Simulation summary

Formula & Symmetry & System & Theory & Remark & Effective elastic modulus of the slowest sound wave at tensile strain ε = 12.5% [GPa] & Effective elastic modulus of the slowest sound wave at tensile strain ε = 20% [GPa] \\
\hline
CoAl & Pm$\bar{3}$m, no. 221 & under uniaxial tension along [110], all other stress components relaxed & DFT-r2SCAN & run without spin, though a magnetic state lies lower at the highest stress; past the first instability in r2SCAN & -6.5 & -34.5 \\